First-principles data

r2SCAN predicts that Al2 B1 O12 P3 (C2) has a high-frequency dielectric constant ε∞ of 2.26, a frequency of the lowest-lying optic mode at the zone centre of 54 cm⁻¹ and a maximum zone-center phonon frequency with LO-TO splitting of 1248 cm⁻¹.
r2SCAN gives KFeSe2 (C2/m) a mean atomic volume of 28.9 Å³ per atom.
r2SCAN+rVV10, averaged at 300 K predicts that half-Heusler HfPtSn has a mean hole effective mass mh* of 0.639 m₀.
PBEsol gives Ca1 Ga1 Zn1 (Imm2) a magnetization M of 0.00 Bohr magnetons per atom.
r2SCAN gives In4 Li1 Mg1 (P4/mmm) a mean atomic volume of 22.8 Å³ per atom.
r2SCAN predicts that LuSc2Te3 (P63/mmc) has a mean atomic volume of 26.1 Å³ per atom.
r2SCAN gives Ag1 Ho1 O4 Si1 (Pnma) a ΔHf of -2.78 eV/atom.
Experiment gives BaO (NaCl type, Fm-3m) a smallest direct gap of 3.98 eV (single crystal, 2 K, direct gap at X point). HSE06 gives BaO (P4/nmm) a calculated minimum direct band gap of 4.90 eV.
r2SCAN+rVV10 gives Ag2Te3 (Fdd2) a ΔHf of 0.02 eV/atom.
r2SCAN+rVV10, harmonic predicts that Cs1 Na1 Te1 (P4/nmm) (element: Na) has a softest optical mode frequency at the Γ point (r2SCAN, negative for an unstable mode) of 44 cm⁻¹, an ω_max(Γ) (r2SCAN, no LO-TO splitting) of 175 cm⁻¹, a lowest wavenumber of the cell-doubling phonons calculated with r2SCAN (negative if imaginary) of 15 cm⁻¹, a largest imaginary phonon frequency (r2SCAN, given as negative, 0 if none) of 0 cm⁻¹, a max. phonon freq. (r2SCAN) of 188 cm⁻¹ and a centre of gravity of the r²SCAN vibrational density of states of 92 cm⁻¹.
r2SCAN gives C2 Lu1 N1 Zr2 (I4/mmm) a crystal density of 8.34 g/cm³, a decomposition energy ΔEd (compound minus competing phases) of 38 meV per atom, an E_coh per atom of 7.27 eV/atom and a density of states at the Fermi level of 0.09 per eV per atom.
r2SCAN gives CeOs2 (Fd-3m) a mean atomic volume of 18.2 Å³ per atom.
r2SCAN+rVV10, from the Fermi surface predicts that Fe3GeTe2 (FGT) (P63/mmc) has a mean plasma frequency of 3.24 eV.
r2SCAN predicts that mullite-type PbAlO(BO3) (temperature: 300) has a LTC in the direction of easiest heat flow at 300 K from the phonon Boltzmann equation at the r2SCAN level of 6.06 W/mK, an isotropic average of the lattice thermal conductivity tensor at 300 K without isotopic disorder (phonon Boltzmann equation, r2SCAN meta-GGA) of 4.88 W/mK, a four-phonon (4ph) share of scattering among the phonons responsible for heat transport at 300 K from the Peierls–Boltzmann equation in r2SCAN of 4 % and a phonon mean free path at 50% cumulative lattice thermal conductivity at 300 K (BTE, r2SCAN) of 39.1 nm.
r2SCAN+rVV10 gives K2TiO3 (potassium metatitanate) (Cmcm) a calculated Eg of 3.96 eV.
r2SCAN predicts that S7 Sc2 Zr3 (P-1) has a hyperbolic window width ΔE of 0.00 eV, a CIELAB chroma of 20, a lightness index L* of 49, a CIE a* of 20, a color coordinate b* of 0.00 and a lowest of the three principal plasma energies of 3.31 eV.
r2SCAN+rVV10 gives BiBr3 (bismuth bromide) (R-3c) an electron effective mass of 0.46 m₀.
r2SCAN+rVV10 gives ZrO(CO3) (zirconyl carbonate) (Amm2) an εs of 18.3.
r2SCAN gives Au1 K2 (I4/mcm) a magnetization M of 0.00 Bohr magnetons per atom.
HSE06 gives Al1 O4 Ti1 Tl1 (Imm2) a calculated Eg of 4.55 eV.
r2SCAN gives Li1 Mg2 P3 Zn2 (Cm) a magnetization M of 0.00 Bohr magnetons per atom.
the Bethe-Salpeter equation (on r2SCAN's bands) gives Ca1 Cl6 Hg2 Ti1 (Fm-3m) an Eb^BSE (lowest singlet exciton) of 0.349 eV, an energy of the first bright exciton relative to the lowest singlet exciton of 33 meV, a total oscillator strength per unit volume of the lowest-energy bright exciton of 2.35 per nm³, a first bright exciton's oscillator strength in its most strongly absorbed polarisation of 2.3 per nm³ and an E(S1) − E(T1) of 127.6 meV.
PBEsol gives Lu1 S2 Sc1 (Pmmn) a logarithmic average phonon frequency ω_log of 14.1 meV, a London penetration depth λL in the clean limit of 40 nm, a coherence length ξ of the defect-free superconductor of 110 nm, a superconducting gap variation over the Fermi surface of 61 % and a λ × mean-squared phonon energy of 264 meV².
Experiment gives V2O5 (Pmmn) a band gap of 2.2 eV (indirect). r2SCAN+rVV10 gives V2O5 (vanadium pentoxide) (Cmm2) a calculated Eg of 1.78 eV.